Simulation summary

Task: estimate the r2SCAN+rVV10 result for the Rh2 cluster on a (0001)-oriented α-Al$_{2}$O$_{3}$ substrate fluorinated to a surface density of 15.3 bridging F/nm² (most stable flat-lying geometry) (remark: the flat form isn't level).
Answer: shortest Rh-Rh distance in the cluster 2.21 Å, d$_{min}$ to surface F 2.74 Å, total Bader charge of the cluster 0.06 e, cluster-projected net spin moment, Hirshfeld scheme 4.0 μ_B and cluster–support adhesion energy, E$_{adh}$ (gas-phase cluster fixed in the adsorbed geometry as reference, positive for binding) 0.31 eV

Q: What does r2SCAN+rVV10 give for a 3-atom Rh cluster on Pt(111) (lowest heaped or upright form) (remark: includes a change of the slab's own moment; the heaped form may be barely stable, or a saddle; its magnetic state differs between methods)?
A: The shortest Rh-Rh distance in the cluster is 2.41 Å, the d$_{min}$ to surface Pt is 2.49 Å, the total Bader charge of the cluster is 0.49 e, the cluster-projected net spin moment, Hirshfeld scheme is 4.9 μ_B and the cluster–support adhesion energy, E$_{adh}$ (gas-phase cluster fixed in the adsorbed geometry as reference, positive for binding) is 6.45 eV.

Task: estimate the r2SCAN+rVV10 result for 3-atom Rh cluster on the Al(111) surface (lowest-energy structure found, surface reactions included) (remark: may include a change of the surface itself; it reacts with the surface, and a lower structure may well be missing).
Answer: shortest Rh-Rh distance in the cluster 2.91 Å, d$_{min}$ to surface Al 2.31 Å, cluster-projected net spin moment, Hirshfeld scheme 0.0 μ_B and cluster–support adhesion energy, E$_{adh}$ (gas-phase cluster fixed in the adsorbed geometry as reference, positive for binding) 16.68 eV

Q: What does r2SCAN+rVV10 give for Rh_5 cluster on α-cristobalite SiO$_{2}$(101) with 4.9 single silanols per nm² (most stable flat-lying geometry)?
A: The shortest Rh-Rh distance in the cluster is 2.38 Å, the d$_{min}$ to surface O is 2.11 Å, the total Bader charge of the cluster is 0.04 e, the cluster-projected net spin moment, Hirshfeld scheme is 6.9 μ_B and the cluster–support adhesion energy, E$_{adh}$ (gas-phase cluster fixed in the adsorbed geometry as reference, positive for binding) is 2.25 eV.

Task: estimate the r2SCAN+rVV10 result for 4-atom Rh cluster on the Cu(100) surface (most favorable stacked or standing-up configuration).
Answer: shortest Rh-Rh distance in the cluster 2.37 Å, d$_{min}$ to surface Cu 2.42 Å, total Bader charge of the cluster -0.64 e, cluster-projected net spin moment, Hirshfeld scheme 3.0 μ_B and cluster–support adhesion energy, E$_{adh}$ (gas-phase cluster fixed in the adsorbed geometry as reference, positive for binding) 9.40 eV

Task: estimate the r2SCAN+rVV10 result for a cluster of 6 Rh atoms on a MoTe$_{2}$ monolayer (most favorable stacked or standing-up configuration).
Answer: shortest Rh-Rh distance in the cluster 2.42 Å, d$_{min}$ to surface Te 2.46 Å, total Bader charge of the cluster -0.78 e, cluster-projected net spin moment, Hirshfeld scheme 4.0 μ_B and cluster–support adhesion energy, E$_{adh}$ (gas-phase cluster fixed in the adsorbed geometry as reference, positive for binding) 8.15 eV

Q: What does r2SCAN+rVV10 give for a 5-atom Rh cluster on Ir(111) (lowest flat-lying form) (remark: its magnetic state differs between methods)?
A: The shortest Rh-Rh distance in the cluster is 2.62 Å, the d$_{min}$ to surface Ir is 2.56 Å, the total Bader charge of the cluster is 0.25 e, the cluster-projected net spin moment, Hirshfeld scheme is 5.0 μ_B and the cluster–support adhesion energy, E$_{adh}$ (gas-phase cluster fixed in the adsorbed geometry as reference, positive for binding) is 14.74 eV.

Q: What does PBEsol give for 6-atom Rh cluster on the Ti(0001) surface (most stable flat-lying geometry) (remark: the program warned about an electronic state; the slab's magnetism may be an artefact)?
A: The shortest Rh-Rh distance in the cluster is 2.75 Å, the d$_{min}$ to surface Ti is 2.36 Å, the cluster-projected net spin moment, Hirshfeld scheme is 0.0 μ_B and the cluster–support adhesion energy, E$_{adh}$ (gas-phase cluster fixed in the adsorbed geometry as reference, positive for binding) is 33.62 eV.

Q: What does r2SCAN+rVV10 give for a cluster of 4 Rh atoms on a MoSe$_{2}$ monolayer (most stable flat-lying geometry) (remark: the flat form isn't level)?
A: The shortest Rh-Rh distance in the cluster is 2.44 Å, the d$_{min}$ to surface Se is 2.27 Å, the total Bader charge of the cluster is 0.17 e, the cluster-projected net spin moment, Hirshfeld scheme is 3.6 μ_B and the cluster–support adhesion energy, E$_{adh}$ (gas-phase cluster fixed in the adsorbed geometry as reference, positive for binding) is 5.44 eV.

Task: estimate the PBEsol result for a cluster of 6 Rh atoms on the bare RuAl(110) surface (most stable flat-lying geometry).
Answer: shortest Rh-Rh distance in the cluster 2.56 Å, d$_{min}$ to surface Al 2.40 Å, total Bader charge of the cluster -3.43 e, cluster-projected net spin moment, Hirshfeld scheme 0.0 μ_B and cluster–support adhesion energy, E$_{adh}$ (gas-phase cluster fixed in the adsorbed geometry as reference, positive for binding) 19.73 eV

Task: estimate the PBEsol result for a cluster of 2 Rh atoms on the bare RuO$_{2}$(110) surface (most favorable stacked or standing-up configuration) (remark: the slab's magnetism may be an artefact).
Answer: shortest Rh-Rh distance in the cluster 2.19 Å, d$_{min}$ to surface O 1.95 Å, total Bader charge of the cluster 0.60 e, cluster-projected net spin moment, Hirshfeld scheme 2.1 μ_B and cluster–support adhesion energy, E$_{adh}$ (gas-phase cluster fixed in the adsorbed geometry as reference, positive for binding) 2.83 eV

Task: estimate the r2SCAN+rVV10 result for a 6-atom Rh cluster on bare WC(0001), ending in W (lowest flat-lying form).
Answer: shortest Rh-Rh distance in the cluster 2.72 Å, d$_{min}$ to surface W 2.51 Å, total Bader charge of the cluster -3.17 e, cluster-projected net spin moment, Hirshfeld scheme 0.0 μ_B and cluster–support adhesion energy, E$_{adh}$ (gas-phase cluster fixed in the adsorbed geometry as reference, positive for binding) 24.93 eV

Task: estimate the r2SCAN+rVV10 result for a 3-atom Rh cluster on Si(100)-(2×1), with one OH and one H on each dimer, and every OH on the same side of the row (lowest form found, including any reaction with the surface) (remark: may include a change of the surface itself; an atom lies within the surface; it reacts with the surface, and a lower structure may well be missing).
Answer: shortest Rh-Rh distance in the cluster 2.95 Å, d$_{min}$ to surface Si 2.22 Å, total Bader charge of the cluster -3.35 e, cluster-projected net spin moment, Hirshfeld scheme 0.0 μ_B and cluster–support adhesion energy, E$_{adh}$ (gas-phase cluster fixed in the adsorbed geometry as reference, positive for binding) 13.65 eV

Q: What does r2SCAN+rVV10 give for cluster of 2 Rh atoms on freestanding single-layer MoS$_{2}$ with one S vacancy per 16 top-layer S sites (most stable flat-lying geometry)?
A: The shortest Rh-Rh distance in the cluster is 2.35 Å, the d$_{min}$ to surface S is 2.34 Å, the total Bader charge of the cluster is 0.09 e, the cluster-projected net spin moment, Hirshfeld scheme is 1.5 μ_B and the cluster–support adhesion energy, E$_{adh}$ (gas-phase cluster fixed in the adsorbed geometry as reference, positive for binding) is 5.88 eV.

Q: What does r2SCAN+rVV10 give for 2-atom Rh cluster on the Ru(0001) surface (most stable flat-lying geometry)?
A: The shortest Rh-Rh distance in the cluster is 2.60 Å, the d$_{min}$ to surface Ru is 2.42 Å, the total Bader charge of the cluster is -0.33 e, the cluster-projected net spin moment, Hirshfeld scheme is 0.0 μ_B and the cluster–support adhesion energy, E$_{adh}$ (gas-phase cluster fixed in the adsorbed geometry as reference, positive for binding) is 8.09 eV.

Q: What does PBEsol give for a 3-atom Rh cluster on bare θ-TaN(0001), ending in Ta (lowest flat-lying form)?
A: The shortest Rh-Rh distance in the cluster is 2.89 Å, the d$_{min}$ to surface Ta is 2.46 Å, the total Bader charge of the cluster is -2.30 e, the cluster-projected net spin moment, Hirshfeld scheme is 0.0 μ_B and the cluster–support adhesion energy, E$_{adh}$ (gas-phase cluster fixed in the adsorbed geometry as reference, positive for binding) is 18.66 eV.

Task: estimate the r2SCAN+rVV10 result for a 3-atom rhodium nucleus on the graphene surface (most stable flat-lying geometry).
Answer: shortest Rh-Rh distance in the cluster 2.58 Å, d$_{min}$ to surface C 2.11 Å, total Bader charge of the cluster 0.49 e, cluster-projected net spin moment, Hirshfeld scheme 2.7 μ_B and cluster–support adhesion energy, E$_{adh}$ (gas-phase cluster fixed in the adsorbed geometry as reference, positive for binding) 2.29 eV

Task: estimate the r2SCAN+rVV10 result for ZnO(10$\bar{1}$0)-supported Rh_6 (clean surface, wurtzite phase) (most favorable stacked or standing-up configuration).
Answer: shortest Rh-Rh distance in the cluster 2.32 Å, d$_{min}$ to surface O 2.19 Å, total Bader charge of the cluster 0.48 e, cluster-projected net spin moment, Hirshfeld scheme 5.4 μ_B and cluster–support adhesion energy, E$_{adh}$ (gas-phase cluster fixed in the adsorbed geometry as reference, positive for binding) 6.72 eV

Task: estimate the r2SCAN+rVV10 result for a cluster of 6 Rh atoms on a WS$_{2}$ monolayer (most stable flat-lying geometry) (remark: the flat form isn't level).
Answer: shortest Rh-Rh distance in the cluster 2.49 Å, d$_{min}$ to surface S 2.20 Å, total Bader charge of the cluster 0.55 e, cluster-projected net spin moment, Hirshfeld scheme 3.3 μ_B and cluster–support adhesion energy, E$_{adh}$ (gas-phase cluster fixed in the adsorbed geometry as reference, positive for binding) 8.11 eV

Q: What does r2SCAN+rVV10 give for a 5-atom Rh cluster on bare TiN(100) (lowest flat-lying form)?
A: The shortest Rh-Rh distance in the cluster is 2.63 Å, the d$_{min}$ to surface N is 1.93 Å, the total Bader charge of the cluster is -1.55 e, the cluster-projected net spin moment, Hirshfeld scheme is 0.0 μ_B and the cluster–support adhesion energy, E$_{adh}$ (gas-phase cluster fixed in the adsorbed geometry as reference, positive for binding) is 12.99 eV.

Task: estimate the r2SCAN+rVV10 result for Rh_4/β-Si$_{3}$N$_{4}$(10$\bar{1}$0), NH$_{2}$ density 4.5 nm⁻², NH density 4.5 nm⁻² (most stable flat-lying geometry) (remark: may include a change of the surface itself; a lower flat form between the capping groups may have been missed; the flat form isn't level).
Answer: shortest Rh-Rh distance in the cluster 2.40 Å, d$_{min}$ to surface N 2.23 Å, total Bader charge of the cluster -0.25 e, cluster-projected net spin moment, Hirshfeld scheme 3.9 μ_B and cluster–support adhesion energy, E$_{adh}$ (gas-phase cluster fixed in the adsorbed geometry as reference, positive for binding) 3.73 eV

Q: What does r2SCAN+rVV10 give for a cluster of 5 Rh atoms on the bare ZrN(100) surface (most stable flat-lying geometry)?
A: The shortest Rh-Rh distance in the cluster is 2.87 Å, the d$_{min}$ to surface N is 1.97 Å, the total Bader charge of the cluster is -2.73 e, the cluster-projected net spin moment, Hirshfeld scheme is 0.8 μ_B and the cluster–support adhesion energy, E$_{adh}$ (gas-phase cluster fixed in the adsorbed geometry as reference, positive for binding) is 18.10 eV.

Q: What does r2SCAN+rVV10 give for a 3-atom Rh cluster on chlorinated monoclinic HfO2(-111), with 2.3 terminal Cl and 6.9 bridging Cl per nm² (lowest form found, including any reaction with the surface) (remark: an atom lies within the surface; it reacts with the surface, and a lower structure may well be missing)?
A: The shortest Rh-Rh distance in the cluster is 2.52 Å, the d$_{min}$ to surface O is 2.09 Å, the total Bader charge of the cluster is 0.12 e, the cluster-projected net spin moment, Hirshfeld scheme is 0.9 μ_B and the cluster–support adhesion energy, E$_{adh}$ (gas-phase cluster fixed in the adsorbed geometry as reference, positive for binding) is 7.23 eV.

Task: estimate the r2SCAN+rVV10 result for a 2-atom Rh cluster on bare Si0.5Ge0.5(100), with buckled dimers (p(2×2)) (lowest-energy structure found, surface reactions included) (remark: an atom lies within the surface; it reacts with the surface, and a lower structure may well be missing).
Answer: shortest Rh-Rh distance in the cluster 2.95 Å, d$_{min}$ to surface Si 2.28 Å, cluster-projected net spin moment, Hirshfeld scheme 0.0 μ_B and cluster–support adhesion energy, E$_{adh}$ (gas-phase cluster fixed in the adsorbed geometry as reference, positive for binding) 9.24 eV